First-principles data

We ran MS-PBEl on Ge2AlTaO6 in Pmm2 (remark: doubtful: it includes the strain energy of another functional's geometry) and found that its heat of formation is -1.96 eV per atom.
When CdSnGeZnO4 in Pm (applied [010]–[001] shear of +4.5%) is calculated with DFT (r2SCAN), the E_strained − E_unstrained is 1.873 meV atom⁻¹ and the shearing stress is 0.911 GPa.